{"formula": "Mn2Hg5", "sg": "P4/mbm", "xc": "DFT (r2SCAN)", "modulus of the Mn atomic spin moment with SO coupling [Bohr magnetons]": 4.28}
{"formula": "NaLa6FeI12", "sg": "R-3", "xc": "r2SCAN+rVV10", "modulus of the La atomic spin moment with SO coupling [Bohr magnetons]": 0.21, "modulus of the Fe atomic spin moment with SO coupling [Bohr magnetons]": 1.44}
{"formula": "HfNiIrGa", "sg": "F-43m", "xc": "DFT (r2SCAN)", "modulus of the Ni atomic spin moment with SO coupling [Bohr magnetons]": 0.63}
{"formula": "Ti2NiPt2CuZn2", "sg": "P-4m2", "xc": "DFT (r2SCAN)", "modulus of the Ni atomic spin moment with SO coupling [Bohr magnetons]": 0.63}